Calculated properties

Ga7AlP8 in P-4m2, +2.4% biaxial strain in the (001) plane by PBEsol → V/N 20.7 A^3/atom
Li2Mg2CO in R3m, No. 160 by MACE-MPA-0 (machine-learned potential) → formation energy -0.72 eV atom⁻¹
BaCaGa4 in Pmmm by PBE → DOS within ~0.2 eV of EF 0.488 states/eV per atom
In3AlSb3As in Pmmm, No. 47 by PBE → DOS within ~0.2 eV of EF 0.514 states/eV per atom
Al5As4Sb in R3m, No. 160, uniaxial [0001] strain of +1.6% by GFN1-xTB (tight binding) → V/N 22.6 A^3/atom
TiVO4 (titanium vanadium oxide) in Cmmm, No. 65 by PBE → DOS within ~0.2 eV of EF 0.461 states/eV per atom, DOS spin polarization near EF 99.70 %, largest local spin magnetic moment μ_spin 0.929 μ_B
GeSi15 in Amm2, No. 38, +1% isotropic strain within the (010) plane by revTPSS → harmonic average of the effective mass of holes over crystal directions 0.223 mₑ
Hf2TaNb2C5 (hafnium tantalum niobium carbide) in C2/m, No. 12, +2.25% shear deformation between [100] and [010] by vdW-DF-cx → DOS within ~0.2 eV of EF 0.316 states/eV per atom
fcc Pt by LDA → compression modulus 316 GPa; vs expt.: bulk modulus 277 GPa (fcc)
HfNiSi (hafnium nickel silicide) in F-43m, No. 216 by PBE0 → calculated direct gap Eg,dir 2.262 eV
TaO2 in Pbca by PBE → mass per unit volume 10.80 g cm⁻³, mean distance to the closest neighbouring atom 2.062 Å, a 4.972 Å, b 5.360 Å, cell length c 9.828 Å, shortest interatomic distance involving Ta 2.037 Å; vs expt.: TaO2 (tetragonal, P42/mnm): density 10 g/cm³ (298 K)
MnSe (manganese selenide) in R-3m, No. 166, +1% isotropic strain within the (0001) plane by HSE06 (remark: doubtful: it includes the strain energy of another functional's geometry) → strain energy per atom -1.953 meV atom⁻¹